{"compound": "monoclinic Na₃MnCr₂Se₆", "space_group": "C2/m", "method": "DFT-r2SCAN", "plasma frequency [eV]": 0.86, "rms Fermi velocity [×10⁵ m/s]": 1.53, "resistivity times mean free path [×10⁻¹⁶ Ω m²]": 112, "lowest plasma frequency [eV]": 0.64, "highest plasma frequency [eV]": 1.01, "resistivity times mean free path along best axis [×10⁻¹⁶ Ω m²]": 85.2}
{"compound": "monoclinic NaGdIn₂Br₆", "space_group": "C2", "method": "r2SCAN+rVV10", "net magnetic moment [μB/atom]": 0.70}
{"compound": "tetragonal LaY₄Rh₅", "space_group": "P4/mmm", "method": "DFT-r2SCAN", "electrons per atom (filled shells, Rh 4d)": 8.4, "band centre from the Fermi level (filled shells, Rh 4d) [eV]": -2.35}
{"compound": "tetragonal ScAu₈Zn₄", "space_group": "I4/mmm", "method": "DFT-r2SCAN", "absorption of a small sphere in water (400 to 700 nm) [μm²/μm³]": 19, "absorption of a small sphere in water (700 to 1350 nm) [μm²/μm³]": 2.9}
{"compound": "cubic Ba₂DySbO₆", "space_group": "Fm3̄m", "method": "DFT-r2SCAN", "electrons per atom (filled shells, Sb 5p)": 1.1, "band centre from the valence band top (filled shells, Sb 5p) [eV]": -4.01, "electrons per atom (filled shells, O 2p)": 5.1, "band centre from the valence band top (filled shells, O 2p) [eV]": -1.66}
{"compound": "NbNi4Pd", "space_group": "F-43m", "method": "DFT-r2SCAN", "wavelength (dip in reflectance) [nm]": 560, "reflectance (dip in reflectance) [%]": 59}
{"compound": "monoclinic C₁₂H₁₉NO₆", "space_group": "P2₁", "method": "r2SCAN+rVV10", "electron mass (along b) [m_e]": 2.1, "electron mass (at 11° from a) [m_e]": 30, "electron mass (at 11° from the normal to the ab plane) [m_e]": 43}
{"compound": "LaAgAu2Ga2", "space_group": "P-3m1", "method": "DFT-r2SCAN", "formation energy [eV/atom]": -0.56}
{"compound": "VCrIr2", "space_group": "P4/mmm", "method": "DFT-r2SCAN", "absorption of a small sphere in water (400 to 700 nm) [μm²/μm³]": 8.3, "absorption of a small sphere in water (700 to 1350 nm) [μm²/μm³]": 2.6}
{"compound": "Ta2WSeS5", "space_group": "Cm", "method": "r2SCAN+rVV10", "interband ε2 (3 eV)": 8.3, "interband ε2 (5 eV)": 10}
{"compound": "monoclinic FePt₅", "space_group": "C2/m", "method": "DFT-r2SCAN", "sizes of spin moments (with spin-orbit coupling, Fe) [μB]": 3.46, "sizes of spin moments (with spin-orbit coupling, Pt) [μB]": 0.30, "net spin moment (with spin-orbit coupling) [μB per formula unit]": 4.83}
{"compound": "monoclinic CaLa₂Ru", "space_group": "P2₁/m", "method": "DFT-r2SCAN", "bulk modulus [GPa]": 26}